- In3GaSe3S (Cm), +1% uniaxial strain along [001]: HSE06+D3(BJ) lowest zone-center optical phonon frequency (negative if imaginary) 45.14 cm^-1
- trigonal Hf3PtS3Se5 (P3m1, no. 156): HSE06 CBM effective mass 0.55 m_e
- tetragonal TiSiC2 (P-4m2, no. 115), at 6 GPa: PET-OMat-S (machine-learned potential) cell volume per atom 11.6 A^3/atom
- hexagonal SrMg3Cu2 (P6/mmm, no. 191): r2SCAN density of states within about 0.2 eV of the Fermi energy 0.527 states/eV per atom, unscreened plasma energy averaged over polarisation directions 5.893 eV, unscreened plasma energy in the basal plane 5.152 eV, unscreened plasma frequency along c 7.148 eV, direction-averaged resistivity scaling figure of merit (ρ0λ) 11.36 10⁻¹⁶ Ω m², in-plane ρλ product 13.88 10⁻¹⁶ Ω m²
- orthorhombic Ti3HfC3N (Amm2, no. 38), on the lattice of Ti3NbC3N: OFR2 density of states within about 0.2 eV of the Fermi energy 0.220 states/eV per atom
- SnFe2I6 (C2/m): rVV10 (remark: doubtful: the run may have ended in a false, metastable or unconverged electronic or spin state; without LO-TO splitting) highest phonon wavenumber at q = 0 (without LO–TO splitting) 163 cm^-1
- orthorhombic La4Zn4Ge2InSn (Imm2, no. 44): r2SCAN cell volume per atom 25.0 A^3/atom
- orthorhombic Cs2ZnCl2F3 (Cmmm, no. 65): SevenNet-l3i5 (machine-learned potential) bulk modulus B0 21 GPa
- monoclinic Li2BaCdSb2 (C2/m, no. 12): PBEsol cell volume per atom 25.0 A^3/atom
- trigonal TaNbW2C2 (P3m1, no. 156): HSE06 (remark: doubtful: it includes the strain energy of another functional's geometry) ΔEf -0.40 eV atom⁻¹
- monoclinic CsNaCdO2 (C2/m, no. 12): HSE06 (remark: doubtful: it includes the strain energy of another functional's geometry) ΔEf -1.12 eV atom⁻¹
- Ge2BiSbS5 (Cm): r2SCAN directionally averaged hole effective mass (harmonic mean) 0.461 m_e
- monoclinic V3S3SeTe2 (Cm, no. 8): HISS (remark: doubtful: the cells may be in different spin or electronic states, so their differences needn't come from the stated change) largest local magnetic moment (spin contribution) 1.372 μB
- D019 MoIr3: PBEsol (remark: without LO-TO splitting) highest phonon wavenumber at q = 0 (without LO–TO splitting) 223 cm^-1
- triclinic LuMoO4Br (P-1, no. 2): PET-MAD-S 1.6 (machine-learned potential) (remark: without LO-TO splitting) highest phonon wavenumber at q = 0 (without LO–TO splitting) 918 cm^-1
- triclinic RbCdIrBrCl5 (P1, no. 1): PBEsol ΔEf -1.08 eV atom⁻¹
- tetragonal WAgPtNi (I-4m2, no. 119), on the lattice of WRhPtNi: PBEsol density of states within about 0.2 eV of the Fermi energy 0.848 states/eV per atom, average Fermi velocity 2.583 10⁵ m/s, largest local magnetic moment (spin contribution) 0.000 μB, unscreened plasma energy averaged over polarisation directions 3.696 eV, unscreened plasma energy in the basal plane 4.223 eV, unscreened plasma frequency along c 2.305 eV
- monoclinic K3Mg2BiO6 (C2/m, no. 12): MACE-MPA-0 (machine-learned potential) cell volume per atom 14.4 A^3/atom
- tetragonal AgF (I4/mmm, no. 139): r2SCAN+rVV10 (remark: without LO-TO splitting) highest phonon wavenumber at q = 0 (without LO–TO splitting) 261 cm^-1
- trigonal Ga3PSb2 (P3m1, no. 156): optB86b-vdW density of states within about 0.2 eV of the Fermi energy 0.050 states/eV per atom
- rhombohedral Sr2SCl2 (R-3m, no. 166): r2SCAN+D3(BJ) D_calc 3.119 g/cm³, ⟨dNN⟩ 2.910 Å, lattice constant a 4.327 Å, c 27.41 Å, average of the 6 shortest interatomic distances from the Sr site 2.957 Å
- CaGa3Al (I4mm): SevenNet-0 (machine-learned potential) ΔEf -0.35 eV atom⁻¹
- tetragonal Sr2SiO4 (I4/mmm, no. 139): r2SCAN D_calc 5.285 g/cm³, ⟨dNN⟩ 2.028 Å, lattice constant a 3.705 Å, c 12.24 Å, average of the 9 shortest interatomic distances from the Sr site 2.587 Å; vs observed: Sr2SiO4 (orthorhombic, Pnma): density 4.5 g/cm³ (298 K)
- rhombohedral Y2ScGaN4 (R3m, no. 160), on the lattice of Y2ScInN4: PBEsol calculated band gap 0.63 eV
- tetragonal RuAl2 (I4/mmm, no. 139), +1.5% uniaxial strain along [001]: AM05+SOC cell volume per atom 13.7 A^3/atom
- rhombohedral Pb2SeTe (R-3m, no. 166), -1.5% biaxial strain in the (0001) plane: HSE06 cell volume per atom 31.4 A^3/atom
- hexagonal SnFe3Ge2 (P6/mmm, no. 191): BEEF-vdW cell volume per atom 15.7 A^3/atom
- monoclinic Sr2NiI6 (C2/m, no. 12): r2SCAN+rVV10 magnetic moment 0.22 μB/atom
- tetragonal Zr4LiAg (P4/mmm, no. 123): PBEsol density of states within about 0.4 eV of the Fermi energy 0.866 states/eV per atom, highest Γ-point phonon frequency of the simulation cell 376.5 cm^-1
- monoclinic IrN2 (P21/c, no. 14), -1.5% uniaxial strain along [100]: r2SCAN lowest zone-center optical phonon frequency (negative if imaginary) 178.3 cm^-1
- rhombohedral Ca2CuO2Cl (R-3m, no. 166): MGGAC CBM effective mass 1.11 m_e
- tetragonal MgCu2SiS4 (I-42m, no. 121), +0.75% biaxial strain in the (001) plane: r2SCAN lattice constant a 5.432 Å, c 10.13 Å, D_calc 3.420 g/cm³, ⟨dNN⟩ 2.226 Å, shortest bond length from Cu to its first coordination sphere 2.303 Å, distance from copper to the furthest atom in its first coordination sphere 2.303 Å; vs observed: unstrained MgCu2SiS4 (orthorhombic, Pmn21): density 3.392 g/cm³ (from X-ray cell)